DFT results

Formula  Case  Theory  Remark  Shortest O_ads–Al_surf bond distance [Å]  Maximum adsorption-induced Si–O bond length change [Å]  Maximum adsorption-induced C–O bond length change [Å]
SiMe3(OMe) adsorbed on amorphous Al2O3 with 7.2 OH per nm²  coverage 0.90 per nm², intact  r2SCAN+rVV10  one small patch, and a learned potential made the glass; the surface is metastable, as it has a lower form  1.98  0.073  0.039